Formula  Symmetry  Theory  Remark  Energy of mixing from MgIn2Sb and MgIn2As in the Cm structure [meV/atom]
Mg₄In₈Sb₃As  Cm  WC  doubtful: the cell and its end members may not have kept one structure  3.670